Calculated properties

Formula; Symmetry; Functional; Formation enthalpy [eV/atom]
BaCa2Zn2; P21/m; r2SCAN meta-GGA; -0.13
Ra4PbO5; I4; r2SCAN meta-GGA; -2.28
triclinic C₉H₁₂Cu₂N₈O₃; P1̄; r2SCAN+rVV10; -0.16
Ca2(BO3)(OH)·H2O; P1; r2SCAN meta-GGA; -2.27
Sb3O6TeCl; Cm; r2SCAN+rVV10; -1.31
monoclinic Tl₂Ba₄O₆(CO₃); Cm; r2SCAN meta-GGA; -2.12
Sr3MgIr8; R3m; r2SCAN meta-GGA; -0.28
TlCrAsO6; C2; r2SCAN meta-GGA; -1.46
orthorhombic Sc₃Zn intermetallic; Immm; r2SCAN meta-GGA; -0.17
V5Ge3B; P63/mcm; r2SCAN meta-GGA; -0.50
triclinic CsCu(SO₄)₂; P1̄; r2SCAN meta-GGA; -1.41
rhombohedral ordered K₀.₅Na₀.₅CaBr₃; R3; r2SCAN+rVV10; -2.12
monoclinic thallium lanthanum titanium sulfide (TlLaTiS₄); P2₁/m; r2SCAN+rVV10; -1.62
Fe3Al2B2; P2/m; r2SCAN meta-GGA; -0.29
orthorhombic YPtIn₂ intermetallic; Cmcm; r2SCAN meta-GGA; -0.89
monoclinic LaMg₃Ru intermetallic; P2₁/m; r2SCAN meta-GGA; -0.14